Crystal & System & Theory & Remark & Electron barrier shift ΔΦ$_e$ at the upper interface (nonstoichiometric minus stoichiometric) [eV] \\
\hline
parallel-plate capacitor of wurtzite-type Al$_{0.67}$Sc$_{0.33}$N(0001) with both Mo(110) plates grounded & 8 cation planes thick, ordered alloy with zigzag chains of the rarer cation, bcc Mo strained to fit the film, abrupt single-domain model, with 1/3 N added for each outermost cation at its top interface, polarized away from the top interface & r2SCAN+rVV10 & not checked against measurements; an electrode reconstructed & 0.12 \\
metal-ferroelectric-metal stack of (111)-oriented Pca2_1 Hf$_{0.5}$Zr$_{0.5}$O$_2$ and Pt(111) electrodes at zero bias & 6 cation planes thick, ordered alloy, fcc Pt strained to fit the film, abrupt single-domain model, polarization counted from cubic fluorite, with 1/2 H added for each outermost cation at its top interface, polarized toward the top interface & RPBE on r2SCAN+rVV10 geometries & not checked against measurements; an electrode reconstructed; an electrode reconstructed in the reference capacitor & -0.23 \\
MFM capacitor at V = 0 (film: Pca21 HfO$_2$ (001), both electrodes: W (110)) & 8 cation planes thick, bcc W strained to fit the film, abrupt single-domain model, polarization counted from cubic fluorite, with 1/2 O removed and 1/2 N added for each outermost cation at its top interface, polarized toward the top interface & r2SCAN+rVV10 & not checked against measurements & -0.98 \\
a shorted capacitor of polar (Pca21) Hf0.5Zr0.5O2 (001) between Ti-ended TiN(111) electrodes & 8 cation planes thick, ordered alloy, rock-salt TiN strained to fit the film, abrupt single-domain model, polarization counted from cubic fluorite, with 1/2 O removed and 1/2 N added for each outermost cation at its top interface, polarized toward the top interface & r2SCAN+rVV10 & not checked against measurements; the film became distorted at an interface; the reference film became distorted at an interface & 0.15 \\
wurtzite-phase Al$_{0.67}$Sc$_{0.33}$N (0001) layer between two grounded Ti-terminated TiN (111) contacts & 8 cation planes thick, ordered alloy with zigzag chains of the rarer cation, rock-salt TiN strained to fit the film, single domain, with 1/3 F added for each outermost cation at its top interface, polarized toward the top interface & r2SCAN+rVV10 & not checked against measurements; the electrode is strained by up to 5.6% & -0.50 \\
a shorted capacitor of polar (Pca21) ZrO2 (111) between Ru(0001) electrodes & 6 cation planes thick, hcp Ru strained to fit the film, abrupt single-domain model, polarization counted from cubic fluorite, with 1 O added for each outermost cation at its top interface, polarized toward the top interface & LDA on r2SCAN+rVV10 geometries & not checked against measurements & 0.25 \\
zero-bias junction of FE HfO$_2$(001) (Pca2_1) with Ti-terminated TiN(111) on both sides & 8 cation planes thick, rock-salt TiN strained to fit the film, abrupt single-domain model, polarization counted from cubic fluorite, with 1/2 F added for each outermost cation at its top interface, polarized toward the top interface & RPBE on r2SCAN+rVV10 geometries & not checked against measurements & -0.45 \\
zero-bias junction of FE Hf$_{0.5}$Zr$_{0.5}$O$_2$(001) (Pca2_1) with O-terminated IrO$_2$(100) on both sides & 8 cation planes thick, ordered alloy, rutile IrO2 strained to fit the film, abrupt single-domain model, polarization counted from cubic fluorite, with 1/2 O removed and 1/2 F added for each outermost cation at its top interface, polarized away from the top interface & RPBE on r2SCAN+rVV10 geometries & not checked against measurements; the reference film became distorted at an interface & -0.73 \\
short-circuited CoSi$_2$(001)/Hf$_{0.5}$Zr$_{0.5}$O$_2$(001)/CoSi$_2$(001) capacitor with a ferroelectric Pca2_1 film and Si-terminated electrodes & 8 cation planes thick, ordered alloy, fluorite-type CoSi2 strained to fit the film, abrupt single-domain model, polarization counted from cubic fluorite, with 1/2 N added for each outermost cation at its top interface, polarized toward the top interface & PBEsol on r2SCAN+rVV10 geometries & not checked against measurements; the electrode is strained by up to 5.1% & -0.47 \\
a shorted capacitor of wurtzite AlN (0001) between Ru(0001) electrodes & 8 cation planes thick, hcp Ru strained to fit the film, abrupt single-domain model, with 2/3 N added for each outermost cation at its top interface, polarized toward the top interface & TASK on r2SCAN+rVV10 geometries & not checked against measurements; sensitive to the k-mesh in the reference capacitor & -0.17 \\
MFM capacitor at V = 0 (film: Pca21 HfO$_2$ (001), both electrodes: Mo (110)) & 8 cation planes thick, bcc Mo strained to fit the film, abrupt single-domain model, polarization counted from cubic fluorite, with 1/2 O added and 1/2 H added for each outermost cation at its top interface, polarized toward the top interface & PBEsol on r2SCAN+rVV10 geometries & not checked against measurements & -0.59 \\
MFM capacitor at V = 0 (film: Pca21 ZrO$_2$ (001), both electrodes: Mo (110)) & 8 cation planes thick, bcc Mo strained to fit the film, abrupt single-domain model, polarization counted from cubic fluorite, with 1/2 O removed and 1/2 F added for each outermost cation at its top interface, polarized away from the top interface & PBEsol on r2SCAN+rVV10 geometries & not checked against measurements & -0.01 \\
MFM capacitor at V = 0 (film: Pca21 Hf$_{0.5}$Zr$_{0.5}$O$_2$ (111), both electrodes: Ru (0001)) & 6 cation planes thick, ordered alloy, hcp Ru strained to fit the film, abrupt single-domain model, polarization counted from cubic fluorite, with Mg in place of all the outermost cations and 1 O removed for each outermost cation at its top interface, polarized away from the top interface & PBEsol on r2SCAN+rVV10 geometries & not checked against measurements & 0.99 \\
a shorted capacitor of tetragonal (P4mm) BaTiO3 (001) between Pt(001) electrodes & 17 cation planes thick, ending in BaO, fcc Pt strained to fit the film, abrupt single-domain model, with Ca in place of all the outermost cations at its top interface, polarized away from the top interface & TASK on r2SCAN+rVV10 geometries & not checked against measurements & 0.36 \\
metal-ferroelectric-metal stack of (111)-oriented Pca2_1 Hf$_{0.5}$Zr$_{0.5}$O$_2$ and Rh(111) electrodes at zero bias & 6 cation planes thick, ordered alloy, fcc Rh strained to fit the film, abrupt single-domain model, polarization counted from cubic fluorite, with 1/2 O removed for each outermost cation at its top interface, polarized away from the top interface & r2SCAN+rVV10 & not checked against measurements & -0.27 \\